## rhombohedral Sc₂AsSb [R3̄m, rhombohedral], ε_biax = -0.75% in the (101̄0) plane
r²SCAN results
D(E) averaged from about 0.2 eV below to about 0.2 eV above E_F: 0.150 states/eV per atom
mean magnitude of the group velocity on the Fermi surface: 6.741 10⁵ m/s
total energy per atom referenced to zero strain: 1.359 meV/atom
mean in-plane stress σ_∥ (positive = tensile): -1.151 GPa

## tetragonal calcium silver silicide CaAg₂Si₂ [I4/mmm, tetragonal], +2.4% biaxial strain parallel to (100), zero out-of-plane strain
r²SCAN results
D(E) averaged from about 0.2 eV below to about 0.2 eV above E_F: 0.284 states/eV per atom
total energy per atom referenced to zero strain: 13.47 meV/atom
mean in-plane stress σ_∥ (positive = tensile): 4.397 GPa

## tetragonal Zr₅Ni₂Ag intermetallic [P4̄m2, tetragonal]
GAM results
D(E) averaged from about 0.2 eV below to about 0.2 eV above E_F: 1.067 states/eV per atom

## cubic magnesium scandium oxide Mg₂Sc₆O [Fm3̄m, cubic], ε_biax = -3.6% in the (001) plane
r2SCAN+D3(BJ)-ATM results
D(E) averaged from about 0.2 eV below to about 0.2 eV above E_F: 1.031 states/eV per atom
total energy per atom referenced to zero strain: 20.14 meV/atom
mean in-plane stress σ_∥ (positive = tensile): -4.594 GPa

## orthorhombic yttrium germanide YGe₃ [Cmcm, orthorhombic], ε_biax = +2% in the (100) plane
GGA-PBEsol results
D(E) averaged from about 0.2 eV below to about 0.2 eV above E_F: 0.326 states/eV per atom
total energy per atom referenced to zero strain: 7.468 meV/atom
mean in-plane stress σ_∥ (positive = tensile): 2.912 GPa

## Ir3Ga [Fm-3m]
PBEsol+SOC results
D(E) averaged from about 0.2 eV below to about 0.2 eV above E_F: 1.659 states/eV per atom
maximum local spin moment: 0.028 Bohr magnetons

## orthorhombic OsTl₂ intermetallic [Fddd, orthorhombic]
GGA-PBEsol results
D(E) averaged from about 0.2 eV below to about 0.2 eV above E_F: 0.674 states/eV per atom

## tetragonal Mn₂AlZn intermetallic [P4/mmm, tetragonal]
r²SCAN results
D(E) averaged from about 0.2 eV below to about 0.2 eV above E_F: 0.567 states/eV per atom
mean magnitude of the group velocity on the Fermi surface: 4.381 10⁵ m/s
spin polarization near the Fermi level: -8.32 %
maximum local spin moment: 3.003 Bohr magnetons

## tetragonal Ta₅WCo₄ intermetallic [P4/mmm, tetragonal]
GGA-PBEsol results
remark: doubtful
D(E) averaged from about 0.2 eV below to about 0.2 eV above E_F: 1.065 states/eV per atom

## cubic niobium sulfide Nb₃S [Pm3̄n, cubic]
GGA-PBEsol results
D(E) averaged from about 0.2 eV below to about 0.2 eV above E_F: 0.544 states/eV per atom

## Ta2SnTe4 [Imm2]
r²SCAN results
D(E) averaged from about 0.2 eV below to about 0.2 eV above E_F: 0.332 states/eV per atom

## tetragonal lanthanum iridium gallium silicide La₂Ir₃GaSi₄ [P4̄m2, tetragonal]
WC results
D(E) averaged from about 0.2 eV below to about 0.2 eV above E_F: 0.642 states/eV per atom

## tetragonal lanthanum gold nitride La₃AuN₃ [P4/mmm, tetragonal], +2.25% uniaxial deformation along [100], cell otherwise fixed
HSE03+SOC results
D(E) averaged from about 0.2 eV below to about 0.2 eV above E_F: 0.238 states/eV per atom
total energy per atom referenced to zero strain: 5.664 meV/atom
applied uniaxial stress (σ > 0 for tension): 4.330 GPa

## Sc5PdGe4 [P4/mmm]
WC results
D(E) averaged from about 0.2 eV below to about 0.2 eV above E_F: 0.787 states/eV per atom

## orthorhombic LiO₃ (lithium ozonide) [Imm2, orthorhombic], under +1.2% shear between [010] and [100]
MS2 results
D(E) averaged from about 0.2 eV below to about 0.2 eV above E_F: 0.191 states/eV per atom
mean magnitude of the group velocity on the Fermi surface: 3.488 10⁵ m/s

## D03 trimanganese silicide
r²SCAN results
remark: doubtful: the run may have ended in a false, metastable or unconverged electronic or spin state
D(E) averaged from about 0.2 eV below to about 0.2 eV above E_F: 0.438 states/eV per atom
mean magnitude of the group velocity on the Fermi surface: 2.918 10⁵ m/s
spin polarization near the Fermi level: -90.77 %
maximum local spin moment: 1.652 Bohr magnetons
observed: ordered moment 1.7 μB (DO3, for Mn, B site, neutron diffraction)